{"compound": "Li3IrPd2", "space_group": "P4/mmm", "method": "r²SCAN", "formation energy per atom [eV/atom]": -0.24}
{"compound": "antimony selenobromide", "space_group": "Pnma", "method": "r²SCAN+rVV10", "formation energy per atom [eV/atom]": -0.49}
{"compound": "K2Au3In", "space_group": "Pmma", "method": "r²SCAN", "formation energy per atom [eV/atom]": -0.40}
{"compound": "molybdenum monocarbide", "space_group": "I41md", "measured": "MoC (phase not stated): formation enthalpy = -28.5 kJ/mol, or -0.148 eV/atom (298.15 K)", "method": "r²SCAN", "formation energy per atom [eV/atom]": -0.14}
{"compound": "Cu7Al16", "space_group": "Fm-3m", "method": "r²SCAN", "formation energy per atom [eV/atom]": -0.14}
{"compound": "Cs2GeBr6", "space_group": "Fm-3m", "method": "r²SCAN+rVV10", "formation energy per atom [eV/atom]": -1.31}
{"compound": "Sc2ReOs3", "space_group": "P63/mmc", "method": "GGA-PBEsol", "formation energy per atom [eV/atom]": -0.35}
{"compound": "antimony tetroxide", "space_group": "Pnna", "measured": "Sb2O4 (cervantite, Pna21): formation enthalpy = -907.5 kJ/mol, or -1.568 eV/atom (298.15 K)", "method": "r²SCAN+rVV10", "formation energy per atom [eV/atom]": -1.56}
{"compound": "Ti3AuO", "space_group": "Pm-3m", "method": "r²SCAN", "formation energy per atom [eV/atom]": -1.42}
{"compound": "Ce3TiBi5", "space_group": "P63/mcm", "method": "r²SCAN+rVV10", "formation energy per atom [eV/atom]": -0.86}
{"compound": "ZnGaBS4", "space_group": "I-4", "method": "HSE", "formation energy per atom [eV/atom]": -0.70}
{"compound": "Pt2O3F2", "space_group": "C2/m", "method": "r²SCAN", "formation energy per atom [eV/atom]": -0.84}
{"compound": "ZnIBr", "space_group": "Pmmn", "method": "r²SCAN+D4", "formation energy per atom [eV/atom]": -0.84}
{"compound": "CsCu3S3", "space_group": "P-62m", "method": "r²SCAN+rVV10", "formation energy per atom [eV/atom]": -0.44}
{"compound": "InAlTeO6", "space_group": "P312", "method": "HSE", "formation energy per atom [eV/atom]": -1.80}
{"compound": "Bi2HgTe4", "space_group": "R-3m", "method": "vdW-DF-cx", "formation energy per atom [eV/atom]": -0.15}
{"compound": "SrGaSi", "space_group": "P63/mmc", "method": "r²SCAN", "formation energy per atom [eV/atom]": -0.55}
{"compound": "Li3Au4Sn", "space_group": "Im-3m", "method": "GGA-PBEsol", "formation energy per atom [eV/atom]": -0.43}
{"compound": "ramsdellite titanium dioxide", "space_group": "Pnma", "measured": "TiO2 (phase not stated): formation enthalpy = -944.7 kJ/mol, or -3.264 eV/atom (298 K)", "method": "r²SCAN", "formation energy per atom [eV/atom]": -3.27}
{"compound": "LaCoSi2", "space_group": "Cmcm", "method": "GGA-PBEsol", "formation energy per atom [eV/atom]": -0.79}
{"compound": "Na2PdSn3", "space_group": "P4/mmm", "method": "r²SCAN+rVV10", "formation energy per atom [eV/atom]": -0.32}
{"compound": "MgNiGa2", "space_group": "Cmcm", "method": "r²SCAN", "formation energy per atom [eV/atom]": -0.34}
{"compound": "NiPS", "space_group": "P213", "method": "r²SCAN", "formation energy per atom [eV/atom]": -0.42}
{"compound": "PtBeSi", "space_group": "Pnma", "method": "r²SCAN", "formation energy per atom [eV/atom]": -0.42}
{"compound": "tetragonal LiYO2", "space_group": "I41/amd", "method": "GGA-PBE", "formation energy per atom [eV/atom]": -2.91}
{"compound": "CsMg2SbH2", "space_group": "P-3m1", "method": "r²SCAN+rVV10", "formation energy per atom [eV/atom]": -0.42}
{"compound": "LuZr3S6", "space_group": "C2/m", "method": "r²SCAN", "formation energy per atom [eV/atom]": -1.95}
{"compound": "ScFeP", "space_group": "Pnma", "method": "r²SCAN+rVV10", "formation energy per atom [eV/atom]": -1.09}
{"compound": "NaCu3Sb5", "space_group": "P6/mmm", "method": "r²SCAN", "formation energy per atom [eV/atom]": 0.07}
{"compound": "AuInBi", "space_group": "F-43m", "method": "r²SCAN", "formation energy per atom [eV/atom]": -0.07}
{"compound": "ZrNb3", "space_group": "P4/nmm", "method": "r²SCAN", "formation energy per atom [eV/atom]": 0.04}
{"compound": "La2UO6", "space_group": "Immm", "method": "r²SCAN", "formation energy per atom [eV/atom]": -3.67}